First-principles data

formula & symmetry & system & measured & method & remark & electron affinity (EA) [eV] \\
\hline
InAlS2 & C2/m & (110) surface, 5.1 Å film & - & HSE & - & 2.49 \\
monoclinic As1 Ba2 Hg1 Sb1 & P21/m & (100) surface, thickness t = 15.3 Å & - & HSE12s & - & 2.44 \\
cubic Rb2PdI6 & - & (111) surface, thickness t = 12.8 Å & - & HSEsol & - & 5.31 \\
monoclinic O6 Sr1 W2 & C2/m & (010) surface, thickness t = 4.4 Å & - & r2SCAN+rVV10 & - & 3.61 \\
K2MnI5 & I4mm & (100) surface, 8.3 Å film & - & HSE & - & 5.63 \\
trigonal La2 O6 U1 & P-3m1 & (11-20) surface, thickness t = 7.8 Å & - & r2SCAN+rVV10 & - & 2.99 \\
cubic As1 Rh1 S1 & P213 & (110) surface, thickness t = 4.1 Å & - & HSE & - & 4.89 \\
rhombohedral Cd1 S1 & R3m & (11-20) surface, thickness t = 4.1 Å & Cd1 S1 (P63mc): electron affinity = 4.5 eV & r2SCAN+D3(BJ) & - & 3.68 \\
orthorhombic S2 Te1 Tl2 & Cmc21 & (110) surface, thickness t = 5.9 Å & - & GGA-PBEsol & - & 3.36 \\
RhTeBr & - & O substituting for Br in a sheet, 1 in 12 & - & HSE & - & 4.62 \\
Sb2SSe2 & R-3m & sheet, 2 layers & - & TASK & - & 4.30 \\
rhombohedral At5 K4 Na1 & R-3m & (11-20) surface, thickness t = 10.0 Å & - & GGA-PBEsol & - & 2.47 \\
CdZn2S3 & Imm2 & (100) surface, 5.8 Å film & - & r2SCAN+D4 & - & 3.57 \\
Cl2 H1 Rb3 & - & (11-20)-cut slab, around 9 Å thick, {110} surface in the parent cubic setting, substitutional K on the outermost Rb sites & - & GAM & - & 1.11 \\
monoclinic Cd3 Pb1 S4 & Cm & (010) surface, thickness t = 4.2 Å & - & GGA-PBEsol & doubtful: this method may have relaxed the cell to another structure than the given one & 3.38 \\
rhombohedral Ba1 F6 Re1 & R-3m & (11-20) surface, thickness t = 3.7 Å & - & GGA-PBEsol & - & 3.63 \\
hexagonal Ge1 I2 & P63mc & freestanding sheet, thickness of 2 layers & - & rVV10 & - & 4.02 \\
NaMoF6 & Fm-3m & (001) surface, 4.2 Å film & - & r²SCAN & - & 5.33 \\
orthorhombic Be1 Hg1 S2 & Pna21 & (100) surface, thickness t = 9.6 Å & - & r²SCAN & - & 4.15 \\
orthorhombic Al1 In4 P1 Sb4 & Imm2 & (100) surface, thickness t = 6.7 Å & - & r²SCAN & - & 4.42 \\
rhombohedral Ca1 Rh1 Sb2 & R3m & (11-20) surface, thickness t = 8.5 Å & - & r²SCAN & - & 3.83 \\
triclinic Cs1 S3 & P-1 & (010) surface, thickness t = 9.1 Å & - & rMS-RPBEl & - & 1.89 \\
monoclinic Ba1 Co1 O5 Ta1 & C2/c & (010) surface, thickness t = 9.5 Å & - & HSE03 & - & 3.81 \\
monoclinic Bi1 Se4 Tl5 & C2/m & (010) surface, thickness t = 6.4 Å & - & GGA-PBEsol & - & 4.14 \\